Computed values

| Crystal | Case | Theory | Remark | Phonon-scattering resonance frequency f_res [THz] |
|---|---|---|---|---|
| 4H-carborundum | Ga on the C site, 4H polytype, hexagonal (h) C site, charge +1, 2 unpaired electrons | PBEsol (partly with r2SCAN force constants) + T-matrix | not checked against measurements; the defect's scattering is probably a little low; a weak resonance can come from the cell's size; leaves out scattering by the defect's spin or reorientation; from a small supercell, whose images affect the defect strongly; sensitive to a small gap between the defect's levels | 3.8 |